InGaZnO4 quenched into the amorphous state at 270 K ps⁻¹, O atom (bonded to 1 In and 3 Zn; 3.99 Å from the defect) at an O vacancy with one H 3.5 Å away (charge -1; as H on metal; the missing O was bonded to 1 In and 3 Zn; the metals nearest to the vacant site are In at 1.6 Å, In at 1.8 Å, Zn at 2.0 Å, Zn at 3.6 Å and In at 3.9 Å) by LAK on r²SCAN geometries (remark: such values missed their lab check; a learned potential made the glass; metals trap two of the electrons, and in HSE06 such forms are almost never as stable as charge +1; includes a lasting rearrangement of the glass) → oxygen-17 quadrupolar coupling C_Q 2.01 MHz
zinc oxide, lead on the zinc site, charge +1, spin 1/2, about C3v symmetry, nucleus: Zn with 4 O at 1.97 to 1.98 Å, 5.24 Å from the atom with the most spin by PBEsol on HSE06 geometries → ⁶⁷Zn quadrupolar coupling constant C_Q 1.84 MHz, N↑ − N↓ in the atom's Voronoi cell 0.001 electrons
trisilylamine adsorbed on a free monolayer of WS2, molecular adsorbate, areal density 0.72 nm⁻² by HSE06-D3//r²SCAN+rVV10 (remark: not checked against measurements) → adsorption energy, negative when adsorption is favourable -0.84 eV
the product complex of the gas-phase ligand exchange CoCl2 + AlH(CH3)2 → CoHCl + Al(CH3)2Cl, quartet by ωB97X-D3(BJ) → S − ΣS(free reactants) at 298 K, 1 bar -149.9 J/(mol K), additional inter-reactant Cl–Al bond distance 2.31 angstrom, Mayer bond order for the additional inter-reactant Cl-Al bond 0.60, net charge of the first reactant fragment from Hirshfeld population analysis 0.09 e, net unpaired spin population on the atoms from the first reactant 2.90
hydroxylated (0001) surface of α-Al2O3 with a bridging OH density of 15.3 nm⁻², Co atom (in a molecule with no bond to the surface; bonded to 5 C and Co; one of 2 alike) of intact adsorbed dicobalt hexacarbonyl tert-butylacetylene, adsorbed at an areal density of 0.73/nm² by r²SCAN+rVV10 → shortest Co–C bond length 1.74 angstrom, d_max(Co–C) 1.98 angstrom, internuclear distance of the cobalt-cobalt bond 2.46 angstrom, z coordinate relative to the highest non-hydrogen atom of the slab without adsorbate 4.1 angstrom
monoclinic hafnium oxide (space group P21/c, #14), lanthanum on the hafnium site complexed with tantalum on the hafnium site, charge +1, spin 1/2, about C1 symmetry, nucleus: Ta with 7 O at 1.89 to 2.23 Å, part of the defect, 3.91 Å from the atom with the most spin by PBEsol on HSE06 geometries → N↑ − N↓ in the atom's Voronoi cell 0.000 electrons
gas-phase protolysis Pt(CH3)2(cod) + PH3 → Pt(CH3)(PH2)(cod) + CH4, cod: 1,5-cyclooctadiene by ωB97X-D3(BJ) → Δ_rS(298 K, 1 bar) -8.1 J/(mol K), ΔZPE of reaction 6.4 kJ/mol
the reaction CH3CH(CH3)OH* → CH3CH(CH2)OH* + H* on Pt(111) by harmonic transition-state theory on optB88-vdW//rev-vdW-DF2 (remark: the same calculation in rev-vdW-DF2 missed its lab check on barriers) → log₁₀ of the forward rate constant k_f (s⁻¹) at 200 °C 3.7, log₁₀ of the forward rate constant k_f (s⁻¹) at 300 °C 5.2, log₁₀ of the forward rate constant k_f (s⁻¹) at 400 °C 6.2, log₁₀(k_−1/s⁻¹), reverse step, per site with θ = 1 for each reacting adsorbate, T = 300 °C 5.3, reactive sticking coefficient at 300 °C (log10) -4.6
perovskite BaTiO3 with 2 Ba replaced by Na and 2 Ti by Ta in a supercell of 8 formula units, one quasi-random realization, no residual stress by HSE06 on r²SCAN+rVV10 geometries (remark: not checked against measurements) → ΔE_f w.r.t. 0.75 BaTiO3 + 0.25 NaTaO3 (both perovskite) 67.7 meV per formula unit
clean AlSb(110) surface, reaction Al(CH3)3(g) → Al(CH3)2* + CH3* (dissociative adsorption; Al(CH3)2 goes to the Sb atom and CH3 to the Al atom) at two bonded surface atoms (bare Al and bare Sb), A = 1.61 nm² per surface cell by RPBE//r²SCAN+rVV10 (remark: r2SCAN+rVV10 missed its lab check on barriers) → E_a from the adsorbed state 0.00 eV, saddle-point energy relative to the separated reactants -0.16 eV, backward reaction barrier 0.13 eV
gas-phase dissociative ionization e⁻ + Ru(vtms)(CO)4 → Ru(vtms)(CO)3⁺ + CO + 2 e⁻, vtms: vinyltrimethylsilane by PBE0-D3(BJ)//ωB97X-D3(BJ) (remark: not checked against measurements) → thermodynamic threshold energy at 0 K 8.34 eV
clean InP(110) slab, C atom (in C2H6In; bonded to 3 H and In; C-In 2.16 Å) of the adsorbed product of the step InMe3 → InMe2* + Me*, adsorbed at an areal density of 0.68/nm² by PBEsol ΔSCF on r²SCAN+rVV10 geometries (remark: its lab check passed, but had no case like this; the product may have lower forms) → C 1s binding energy (referenced to the vacuum level of the adsorbate-free surface, calibrated to one measured line) 288.73 eV
silicon, substitutional gold impurity complexed with a lithium interstitial defect, total magnetization (μB): 1 for q = -1, 0 for q = -2 by HSE06 (remark: such values missed their lab check) → Franck–Condon shift d_FC in charge state -1, from the geometry of charge state -2 0.10 eV, Huang–Rhys factor for lattice relaxation after the charge-state change -2 → -1, evaluated in charge state -1 5.7, effective phonon energy at charge -1, -1/-2 configuration coordinate 18 meV, Franck–Condon shift d_FC in charge state -2, from the geometry of charge state -1 0.10 eV, Huang–Rhys factor for lattice relaxation after the charge-state change -1 → -2, evaluated in charge state -2 5.8, effective phonon energy at charge -2, -1/-2 configuration coordinate 18 meV
reaction EtCpH* → (EtCp)* + H* on Al-terminated Ni2Al3(10-11), EtCpH: 1-ethylcyclopentadiene by rev-vdW-DF2 → transition-state C–H bond length for the bond being broken 1.67 angstrom, absolute value of the transition-state imaginary frequency, frozen slab 654 cm^-1, q_Bader(ads) at the TS -1.50 e, ZPE difference between transition state and initial state -0.15 eV
gaseous MnCp(CO)2(PH3), name: dicarbonyl(cyclopentadienyl)(phosphine)manganese by ωB97X-D3(BJ) → θ(Cp-Mn-P) 123 °
excess boron atom in a-Ti35Si22N43, average over structural realizations by r2SCAN (remark: not checked against measurements; a most stable site has a host atom moved to another place, and a lower one may have been missed; an unconverged hop may be higher; a learned potential made the glass) → zero-point shift in the diffusion activation energy -0.02 eV